## gas-phase reaction AsH2(OH) → AsH + H2O
ωB97M(2)//PBE0-D3(BJ) results
remark: not checked against measurements
reaction enthalpy at 298 K: 124.5 kJ/mol

## ZnGaInO$_4$ [P2/m], point defect V$_{\mathrm{Zn}}$, Ga and Zn ordered in rows, charge +1, spin 1/2, about C1 symmetry, nucleus: Zn with 5 O at 1.95 to 2.21 Å, 2.87 Å from the atom with the most spin
PBEsol on HSE06 geometries results
remark: the state is in doubt
quadrupole coupling eQVzz/h of ⁶⁷Zn: 29.2 MHz
net spin on the atom (in its Voronoi cell): 0.019 electrons

## h-BN [P6$_3$/mmc], point defect C$_{\mathrm{B}}$, at the measured lattice, charge 0, spin 1/2, about C3v symmetry, nucleus: N with 1 C at 1.41 Å and 2 B at 1.45 Å, 1.41 Å from the atom with the most spin, mean of 3 alike
DFT-HSE06 results
isotropic ¹⁴N hyperfine coupling a: -4.99 MHz
axial ¹⁴N hyperfine coupling b (A∥ = a + 2b): 1.64 MHz
quadrupole coupling eQVzz/h of ¹⁴N: 2.32 MHz
field-gradient asymmetry η: 0.28
net spin on the atom (in its Voronoi cell): 0.031 electrons
net s spin on the atom (in its PAW sphere): -0.002 electrons

## amorphous indium zinc oxide with an atomic In:Zn ratio of 5:1, O atom (bonded to 2 In and 2 Zn at 1.98 to 2.34 Å), quenched sample no. 1, free of defects
DFT-r2SCAN results
remark: such values missed their lab check; a learned potential made the glass
quadrupole coupling C_Q of ¹⁷O: 2.86 MHz
field-gradient asymmetry η: 0.72

## the Σ67 (337)[1-10] symmetric tilt grain boundary in fcc Rh
RPBE results
remark: the same calculation in r2SCAN missed its lab check; a lower structure may exist
grain boundary energy: 1.051 J/m²

## Mo(110)-(2×1)-O (0.5 ML, threefold hollow sites) after adsorption of 3.6 F atoms/nm², reaction F(g) → F(surface), cell area 1.12 nm²
RPBE//r2SCAN+rVV10 results
remark: r2SCAN+rVV10 missed its lab check
mean reaction energy (from zero up to this coverage): -4.33 eV

## diamond cubic Si [Fd-3m], interstitial N, net spin 0 μB at charge +1 and 1 μB at charge 0
DFT-HSE06 results
transition level above valence band (+1/0): 0.50 eV
transition level below conduction band (+1/0): 0.64 eV
experiment: Si (Fd-3m): defect level below the conduction band = 0.142 eV (for N, donor, implanted at 625 C, possibly interstitial N), defect level below the conduction band = 0.142 eV (for N, donor, ion implanted at 625 C, possibly interstitial N)

## antipolar orthorhombic (Pbca) ZrO2 with Sr on 3.12% of the cation sites and compensating vacancies on 1.56% of the O sites, clamped to the polar phase's (111) plane at -2% biaxial strain, in its own lowest orientation, one quasi-random Zr31SrO63 cell
r2SCAN+rVV10 results
remark: not checked against measurements
shortest edge of the pseudocubic cell: 5.012 Å
middle edge of the pseudocubic cell: 5.077 Å
longest edge of the pseudocubic cell: 5.234 Å